Relaxed structures from a DFT study of N on O's site near the interface of Al2O3 on GaN(0001)

They can include metastable forms and reference structures, such as a clean host or a free molecule. Learned potentials proposed many of the starting structures, and made any amorphous part.

A periodic cell (Al104Ga150H8N151O157, charge +3), relaxed in HSE06:
570
Lattice="11.037 11.47 0 -11.92 11.47 0 -0.3313 -0.3754 23.6772" pbc="T T T"
N 2.981 12.372 0.025
N 2.102 15.467 0.046
N -4.043 16.981 0.03
N 0.375 21.563 0.022
N 2.55 4.013 0.079
N -3.591 5.49 0.068
N -4.5 8.578 0.126
N 6.973 8.568 0.14
N 0.796 10.06 0.086
N -3.173 13.943 0.15
N 8.325 13.921 0.139
N -0.949 16.256 0.116
N 4.319 17.756 0.143
N 0.359 1.687 0.199
N -0.5 4.764 0.166
N 4.762 6.28 0.182
N -7.553 9.372 0.164
N 3.904 9.368 0.217
N 6.109 11.646 0.246
N -5.363 11.655 0.232
N -0.102 13.158 0.222
N 1.258 18.536 0.236
N 1.695 7.058 0.287
N -1.434 7.811 0.334
N -2.313 10.895 0.319
N 9.175 10.889 0.267
N -1.855 19.307 0.261
Ga -8.913 10.636 0.734
Ga -6.743 12.97 0.678
Ga 4.751 12.961 0.721
Ga -9.74 13.668 0.703
Ga 1.706 13.693 0.743
Ga -4.562 15.234 0.699
Ga 6.943 15.205 0.703
Ga 3.881 15.964 0.741
Ga -0.976 2.991 0.808
Ga 1.249 5.227 0.834
Ga -1.882 5.978 0.847
Ga -4.907 6.765 0.762
Ga -5.799 9.842 0.824
Ga 5.686 9.83 0.845
Ga 2.547 10.614 0.793
Ga -0.511 11.338 0.844
Ga -1.442 14.497 0.804
Ga -7.592 15.946 0.763
Ga 0.797 16.723 0.792
Ga -2.328 17.487 0.795
Ga -5.346 18.232 0.776
Ga 3.05 19.058 0.809
Ga -0.084 19.834 0.822
Ga -0.932 22.807 0.796
Ga 3.491 7.564 0.853
Ga 0.336 8.317 0.897
Ga -2.791 9.078 0.909
Ga 8.706 9.084 0.872
Ga -3.618 12.214 0.88
Ga 7.882 12.191 0.864
N 2.123 2.205 2.671
N -0.968 2.968 2.744
N 4.315 4.497 2.719
N -4.942 6.793 2.719
N 6.539 6.795 2.729
N -8.928 10.627 2.695
N 2.542 10.627 2.73
N -6.726 12.922 2.663
N 4.748 12.918 2.677
N 1.673 13.681 2.687
N -1.414 14.451 2.739
N -4.519 15.212 2.685
N 6.956 15.197 2.681
N 3.87 15.966 2.695
N 0.795 16.736 2.729
N -2.299 17.492 2.742
N 3.002 19.039 2.741
N -0.957 22.845 2.733
N 1.238 5.26 2.765
N -1.86 6.008 2.781
N 3.442 7.566 2.775
N 0.356 8.326 2.807
N -2.754 9.093 2.822
N 8.731 9.093 2.791
N -5.824 9.861 2.755
N 5.653 9.859 2.769
N -0.519 11.378 2.765
N -3.628 12.17 2.794
N 7.855 12.159 2.782
N -0.08 19.804 2.753
Ga -8.479 12.409 3.342
Ga -6.275 14.692 3.343
Ga 5.199 14.696 3.343
Ga 0.368 1.693 3.366
Ga 2.562 3.973 3.374
Ga -0.526 4.743 3.409
Ga -3.641 5.501 3.369
Ga 4.775 6.276 3.37
Ga 1.683 7.036 3.42
Ga -1.425 7.799 3.415
Ga -4.526 8.572 3.411
Ga 6.969 8.572 3.408
Ga -7.604 9.362 3.368
Ga 3.878 9.358 3.391
Ga 0.796 10.112 3.429
Ga -2.303 10.887 3.417
Ga 9.192 10.881 3.398
Ga -5.413 11.66 3.373
Ga 6.078 11.656 3.38
Ga 2.993 12.414 3.361
Ga -0.089 13.177 3.381
Ga -3.194 13.965 3.387
Ga 8.291 13.951 3.381
Ga 2.113 15.46 3.368
Ga -0.972 16.233 3.391
Ga -4.07 16.98 3.366
Ga 4.325 17.751 3.351
Ga 1.238 18.521 3.385
Ga -1.853 19.279 3.385
Ga 0.365 21.584 3.394
N 0.351 1.69 5.319
N 2.545 3.981 5.327
N -3.639 5.514 5.315
N 4.762 6.292 5.317
N -4.522 8.586 5.348
N 6.97 8.59 5.344
N -7.613 9.354 5.316
N 3.867 9.358 5.33
N 9.187 10.88 5.339
N -5.407 11.652 5.317
N 6.076 11.654 5.32
N -8.494 12.404 5.299
N 2.98 12.409 5.306
N -0.098 13.165 5.326
N -3.185 13.944 5.337
N 8.295 13.941 5.327
N -6.277 14.696 5.299
N 5.195 14.696 5.292
N 2.097 15.456 5.318
N -0.979 16.223 5.339
N -4.071 16.991 5.314
N 4.312 17.757 5.301
N 1.221 18.513 5.33
N -1.857 19.28 5.332
N 0.345 21.574 5.334
N -0.535 4.747 5.352
N 1.667 7.039 5.356
N -1.422 7.805 5.353
N 0.782 10.105 5.358
N -2.301 10.883 5.356
Ga 4.318 4.502 5.933
Ga -4.959 6.793 5.95
Ga -6.735 12.919 5.949
Ga 3.87 15.97 5.928
Ga 2.988 19.036 5.945
Ga -0.086 -0.089 5.985
Ga 2.107 2.197 5.974
Ga -0.971 2.958 5.975
Ga 1.227 5.255 5.993
Ga -1.875 6.017 5.965
Ga 6.532 6.8 5.954
Ga 3.435 7.566 5.959
Ga 0.343 8.316 5.991
Ga -2.744 9.09 5.973
Ga 8.747 9.093 5.973
Ga -5.852 9.872 5.961
Ga 5.638 9.869 5.959
Ga -8.934 10.626 5.968
Ga 2.545 10.631 5.976
Ga -0.535 11.387 5.995
Ga -3.643 12.154 5.967
Ga 7.852 12.15 5.958
Ga 4.743 12.92 5.95
Ga 1.659 13.674 5.976
Ga -1.416 14.438 5.982
Ga -4.518 15.215 5.96
Ga 6.958 15.204 5.953
Ga 0.78 16.735 5.983
Ga -2.311 17.499 5.966
Ga -0.098 19.792 5.979
N 2.093 2.198 7.935
N -0.971 2.95 7.931
N -4.083 3.731 7.9
N 4.31 4.517 7.876
N -1.886 6.014 7.911
N -4.959 6.808 7.893
N 6.534 6.821 7.895
N -8.062 7.567 7.894
N 3.42 7.576 7.905
N 0.341 8.305 7.937
N -2.734 9.086 7.917
N 8.759 9.094 7.921
N -5.862 9.885 7.908
N 5.628 9.882 7.9
N -8.952 10.623 7.917
N 2.526 10.632 7.917
N -12 11.371 7.937
N -0.528 11.372 7.944
N -3.65 12.14 7.918
N 7.852 12.142 7.905
N -6.752 12.924 7.895
N 4.725 12.921 7.893
N 1.644 13.668 7.933
N -1.414 14.422 7.94
N -4.519 15.216 7.91
N 3.861 15.973 7.87
N -2.323 17.495 7.915
N -0.104 19.784 7.931
N 1.212 5.257 7.959
N 0.763 16.73 7.951
Ga -2.751 2.454 8.533
Ga 2.568 3.98 8.534
Ga -3.655 5.519 8.538
Ga -6.73 6.289 8.486
Ga 4.765 6.307 8.489
Ga -4.523 8.613 8.502
Ga 6.974 8.621 8.514
Ga -7.627 9.355 8.536
Ga 3.859 9.37 8.528
Ga 6.072 11.674 8.532
Ga -3.198 13.923 8.532
Ga -6.298 14.704 8.508
Ga 5.178 14.698 8.511
Ga 2.115 15.449 8.53
Ga 0.336 1.667 8.604
Ga -0.581 4.744 8.559
Ga 1.673 7.05 8.571
Ga -1.426 7.786 8.555
Ga -10.697 10.083 8.603
Ga 0.785 10.079 8.59
Ga -2.304 10.878 8.552
Ga 9.19 10.882 8.569
Ga -5.43 11.674 8.568
Ga -8.5 12.393 8.569
Ga 2.973 12.402 8.574
Ga -0.105 13.137 8.616
Ga -1.029 16.221 8.569
Ga -4.088 17.008 8.557
Ga 1.222 18.528 8.56
Ga -1.862 19.263 8.579
N -6.728 6.294 10.416
N 4.772 6.337 10.414
N -4.524 8.656 10.437
N 6.981 8.68 10.447
N -6.312 14.725 10.442
N -2.752 2.466 10.471
N 2.595 3.977 10.497
N -0.615 4.744 10.534
N -3.694 5.521 10.497
N -1.427 7.753 10.505
N -7.644 9.356 10.479
N 3.842 9.395 10.465
N 0.794 10.009 10.548
N -2.291 10.877 10.493
N 9.212 10.896 10.518
N -5.476 11.722 10.53
N 6.056 11.728 10.468
N -8.527 12.382 10.525
N 2.946 12.399 10.532
N -3.203 13.922 10.47
N 5.165 14.71 10.451
N 2.131 15.445 10.487
N -1.066 16.217 10.546
N -4.128 17.018 10.522
N 1.233 18.503 10.542
N -1.864 19.232 10.536
N 0.324 1.64 10.594
N 1.693 7.018 10.562
N -10.689 10.023 10.57
N -0.118 13.095 10.62
Ga 1.209 5.203 10.995
Ga -4.997 6.857 11.03
Ga -2.735 9.1 11.036
Ga 5.623 9.947 11.038
Ga -4.544 15.199 11.025
Ga 0.761 16.694 10.977
Ga 2.107 2.199 11.127
Ga -1.016 2.932 11.118
Ga -4.108 3.711 11.054
Ga 4.366 4.576 11.063
Ga 6.497 6.894 11.083
Ga -8.018 7.569 11.076
Ga 3.482 7.611 11.066
Ga 8.766 9.124 11.085
Ga -5.876 9.914 11.067
Ga 4.708 12.959 11.14
Ga -1.467 14.399 11.116
Ga 3.901 16.006 11.075
Ga -1.963 6.018 11.197
Ga 0.322 8.226 11.211
Ga -8.951 10.601 11.195
Ga 2.519 10.617 11.189
Ga -0.539 11.246 11.23
Ga -3.662 12.135 11.153
Ga 7.836 12.149 11.159
Ga -6.819 13.012 11.191
Ga 1.66 13.683 11.175
Ga -0.117 19.714 11.239
Ga -11.996 11.281 11.281
Ga -2.404 17.503 11.262
H -3.61 12.044 12.685
H 7.877 12.135 12.703
O 1.053 4.942 12.83
O -4.976 7.334 12.814
O 6.553 7.466 12.845
O 5.306 10.137 12.84
O -4.63 14.857 12.849
O 0.658 16.541 12.815
O -7.661 7.44 12.892
O 3.895 7.613 12.87
O -2.486 8.922 12.867
O -6.195 9.932 12.888
O 6.852 14.804 12.885
O -7.12 16.333 12.905
O -2.842 20.473 12.923
O 1.852 2.336 12.971
O -0.311 10.571 13.011
O 4.418 13.197 12.982
O -7.273 13.552 12.977
O 1.413 13.987 13.012
O 4.229 16.116 12.961
O -1.07 2.98 13.076
O -2.516 6.112 13.052
O 0.175 7.781 13.108
O -8.918 10.821 13.081
O 2.486 10.876 13.084
O -1.545 14.507 13.053
O -2.916 17.648 13.126
O -0.686 22.219 13.089
O -0.215 19.355 13.162
Al -3.425 7.646 13.595
Al 0.592 3.432 13.719
Al -6.307 14.87 13.74
Al 0.049 15.097 13.724
Al -3.793 19.193 13.654
Al -6.254 8.32 13.787
Al 5.274 8.548 13.775
Al 5.154 14.668 13.769
Al -2.742 2.888 13.869
Al 4.083 6.175 13.868
Al 0.841 6.329 13.884
Al 4.148 11.151 13.88
Al -3.217 14.414 13.861
Al 3.532 17.473 13.915
Al 0.389 17.875 13.925
Al -0.985 9.118 13.972
Al -7.345 10.82 13.974
Al -1.341 20.713 14.053
Al 1.025 10.976 14.206
Al -10.337 11.174 14.283
Al -8.884 13.826 14.33
Al 2.331 13.862 14.529
O -3.3 12.805 14.647
Al -2.124 5.707 14.744
O 2.454 6.194 14.662
O -4.562 8.575 14.844
O 8.257 12.818 14.774
O -0.745 16.743 14.806
O 1.954 17.637 14.802
O -0.317 5.36 14.882
O 6.971 8.695 14.853
O 4.244 9.589 14.912
Al -2.596 17.252 14.896
O -6.416 6.777 15.039
O -1.907 7.594 14.981
O -7.253 9.357 15.007
O -6.376 11.925 14.952
O -0.076 12.204 14.968
O -7.744 15.091 14.988
O -2.513 4.051 15.149
O 5.023 6.973 15.108
O -2.103 10.195 15.142
O 5.175 11.976 15.07
O 3.68 14.926 15.089
O -2.283 19.128 15.109
O 0.467 0.816 15.193
O 0.608 9.494 15.21
O 9.49 10.293 15.235
Al -1.832 11.924 15.212
O -8.821 12.203 15.177
O 2.694 12.266 15.225
O -5.236 14.478 15.192
O -2.945 15.523 15.163
O 0.294 21.137 15.224
O 1.468 3.136 15.259
O 6.236 14.455 15.262
O 0.834 14.607 15.309
Al 9.765 12.021 15.39
Al -4.91 12.68 15.516
Al 6.659 12.659 15.623
O -4.427 17.45 15.639
O -3.889 5.993 15.738
Al -3.613 9.684 15.871
Al 8.015 9.664 15.939
Al -5.055 7.287 16.095
Al 6.504 7.393 16.105
Al -3.985 4.251 16.299
Al -4.453 15.722 16.279
Al 2.561 6.516 16.387
Al 0.089 13.359 16.435
O -4.229 11.152 16.507
Al -7.419 12.319 16.463
Al 4.128 12.456 16.461
Al 0.72 2.088 16.596
Al 4.076 9.232 16.563
O 7.319 11.119 16.584
Al -0.649 16.46 16.597
Al 1.937 17.92 16.553
Al -0.128 5.249 16.662
Al -2.01 7.642 16.748
Al -7.442 9.129 16.704
O -1.658 12.855 16.689
Al -7.575 15.429 16.711
O -1.084 1.593 16.806
O 0.827 6.738 16.756
O 2.688 8.218 16.767
Al 0.879 8.68 16.778
Al 3.904 15.397 16.797
O -8.947 8.191 16.875
O -2.215 17.284 16.928
Al 0.545 20.651 16.88
O 0.303 17.802 17.027
Al -2.293 19.072 17.031
O 7.985 8.299 17.084
O -3.533 8.399 17.111
O -5.785 12.951 17.14
O -1.678 5.974 17.156
O -6.172 8.007 17.347
O 5.353 8.218 17.342
O 5.746 12.912 17.255
O -8.099 13.841 17.277
O 3.216 5.23 17.379
O 3.712 10.854 17.407
O -5.997 16.003 17.357
O 5.5 15.982 17.396
O -1.12 20.36 17.429
O 0.162 3.725 17.475
O -0.823 8.732 17.462
O -7.451 10.758 17.452
O 3.407 13.828 17.494
O -0.524 14.916 17.47
O 2.82 16.678 17.457
O 0.971 12.521 17.663
O -2.915 3.885 17.772
O -3.396 15.264 17.753
Al -2.281 13.925 17.912
Al -1.912 2.493 18.027
Al -4.786 11.902 18.012
Al 2.033 11.3 18.056
Al 6.772 11.846 18.091
O -10.397 12.953 18.156
O 1.412 9.691 18.332
O -9.897 9.907 18.457
O -3.415 12.671 18.718
Al -2.846 16.811 18.676
Al -2.372 5.388 18.786
O 8.099 12.684 18.766
Al 5.061 7.737 19.023
Al -8.586 13.818 18.971
O -2.207 18.651 18.972
Al -6.356 7.699 19.092
Al -1.348 8.853 19.134
Al -1.587 20.823 19.098
O -5.463 10.808 19.209
O 5.945 10.778 19.231
Al -10.341 11.5 19.205
Al -6.016 16.14 19.177
Al 5.522 16.147 19.209
Al 0.381 3.483 19.348
O 8.73 10.142 19.323
O -12.066 11.065 19.292
Al 3.089 13.846 19.266
O 2.191 3.717 19.375
Al 2.955 5.352 19.366
O 4.65 6.066 19.363
O -1.84 7.176 19.405
O -7.693 8.84 19.389
O 3.734 8.9 19.442
Al -7.325 10.676 19.354
O -1.268 13.554 19.404
Al -0.111 14.918 19.367
O 1.732 15.078 19.352
O -1.185 16.391 19.407
Al 2.505 16.798 19.365
O -0.881 2.252 19.466
O -0.717 4.964 19.506
O -6.778 6.019 19.453
O 1.665 6.678 19.469
O -2.457 10.24 19.45
O 2.968 11.981 19.513
O 1.278 18.119 19.482
Al 1.922 8.483 19.626
Al 4.218 10.653 19.582
O -8.477 12.093 19.583
Al 1.527 19.938 19.621
Al 9.48 12.021 19.684
O -7.085 14.778 19.667
O -4.369 16.674 19.692
O -3.9 5.197 19.756
Al -4.21 9.743 19.81
Al 7.186 9.651 19.831
Al -2.154 12.081 19.762
O 4.536 14.759 19.788
Al -0.613 18.123 19.759
O 6.475 8.108 19.932
O -4.878 8.16 19.879
Al -0.147 6.603 19.974
O -0.3 19.969 20.037
O 0.108 8.534 20.131
O 0.231 11.877 20.611
O -10.301 11.212 21.123
O 0.578 3.609 21.317
O 3.062 5.179 21.302
O -7.451 10.641 21.301
N 0.937 11.195 21.318
O 0.089 15.079 21.285
O 2.649 16.572 21.276
O -9.408 8.683 21.437
O 2.045 8.759 21.447
O 3.988 10.669 21.414
O 8.94 12.113 21.411
O 6.353 13.524 21.393
O -5.178 13.577 21.35
O 2.944 13.716 21.401
O -2.6 12.13 21.469
O -8.479 13.774 21.542
O -6.107 16.281 21.523
O -1.129 17.778 21.511
O -2.475 3.853 21.616
O -5.622 4.801 21.601
O -4.156 9.781 21.576
O 7.281 9.763 21.599
Al -6.664 14.441 21.558
O -2.945 15.329 21.578
Al -4.307 16.621 21.64
Al -3.839 5.125 21.715
O -0.613 6.296 21.689
O -6.607 7.67 21.678
O 4.823 7.67 21.745
Al -8.718 11.944 21.674
Al 4.939 14.467 21.651
O -3.886 18.41 21.705
O -1.856 20.741 21.71
O -3.471 6.908 21.759
O -1.471 9.195 21.821
Al 2.783 11.97 21.832
Al 1.786 15.119 21.841
Al 0.071 21.084 21.758
Al 2.272 3.66 21.864
Al -4.815 8.105 21.865
Al 6.646 8.083 21.889
Al 0.383 9.362 21.884
Al 7.967 13.598 21.941
Al -1.304 15.998 21.916
Al -0.82 4.47 21.973
Al 4.491 5.915 22.009
Al -7.787 9.028 21.992
Al -3.597 13.649 21.97
Al 4.063 17.389 21.961
Al 3.668 8.998 22.068
Al 8.803 10.481 22.128
Al -2.264 19 22.111
Al -1.871 7.455 22.195
Al -2.686 10.48 22.199
H 0.001 1.301 22.858
H 1.345 6.673 22.948
H -5.66 11.262 22.89
H 5.828 11.254 22.907
H -0.496 12.808 22.886
H 0.919 18.191 22.895
N -8.802 11.99 23.642
N 4.825 14.334 23.646
N -6.642 14.354 23.653
